Simulation summary

crystal, symmetry, functional, remark, mixing enthalpy with respect to Pmm2 LuScS2Br2 and Pmm2 LuScS2Cl2 [meV/atom]
LuScS2BrCl, Pmm2, r2SCANh, doubtful: it includes the strain energy of another functional's geometry, 4.193